When a surface O atom (bonded to H and Si, and to La of the adsorbate; donating an H bond to O; 0.4 Å below the adsorbate-free surface's top heavy atom) beside the adsorbed product of the step La-O-H* + HfCl4 → La-O-HfCl3* + HCl (earlier: LaCp3 binds at O-H and loses Cp as CpH, then H2O replaces the grafted group's Cp with OH, releasing CpH (twice)) on (101) face of alpha-cristobalite SiO₂ carrying 4.9 hydroxyls per square nanometre as single silanols (θ = 0.61 nm⁻²) is calculated with HSE06 ΔSCF on r2SCAN+rVV10 geometries (remark: its lab check passed, but had no case like this; the product may have lower forms), the O 1s binding energy (referenced to the vacuum level of the adsorbate-free surface, calibrated to one measured line) is 538.00 eV and the O 1s core-level shift with respect to the substrate line is 0.05 eV.